First-principles data

[r2SCAN] CrAu8In2 (space group Immm): magnitude of the In quadrupole coupling constant = 183 MHz, highest zero-field quadrupole resonance frequency of the In nuclei = 29.4 MHz
[r2SCAN+U] Sr2NiNbO6 (space group I4/m): magnitude of the Ni quadrupole coupling constant = 17.7 MHz, highest zero-field quadrupole resonance frequency of the Ni nuclei = 8.83 MHz, principal EFG component V_zz at the Nb site = -4.52 ×10²¹ V/m², Nb quadrupolar asymmetry parameter η_Q = 0.00, magnitude of the Nb quadrupole coupling constant = 35.0 MHz, highest zero-field quadrupole resonance frequency of the Nb nuclei = 5.83 MHz